Simulation summary

SOGGA11 gives Lu2SbBi in R-3m a density of states within about 0.4 eV of the Fermi energy of 0.148 states/eV per atom.
r²SCAN predicts that Co3Ni3Pt2 in Pmmn (2 + 2 superlattice) has a computed band-gap energy of 0.00 eV.